Simulation summary

When V_O with added H near the a-HfO2/a-In2O3 interface (z = 0.0 Å into amorphous HfO2, with z = 0 at interface 1) is calculated with TASK (remark: one site in one model; shallow levels aren't counted; the passivant doesn't stay bonded at the defect; the defect moves or rebonds away from this site; its depth differs with its charge), the stable charge across the gap of amorphous In2O3 is 3 e.